Task: estimate the HSE06-D3(BJ)//r2SCAN+rVV10 result for the reaction ZnEt2 → ZnEt* + Et* (ZnEt2 = diethylzinc) on a-Al$_2$O$_3$ (7.2 OH/nm²) (cell footprint 1.11 nm²) (remark: r2SCAN+rVV10 missed its lab check on barriers; a higher saddle may lie on the way; a lower path may exist; one patch of a glass that a learned potential made; other bonds change too; the slab has a lower form).
Answer: activation energy from the adsorbed state 1.20 eV and energy of the transition state with respect to the separated reactants 0.05 eV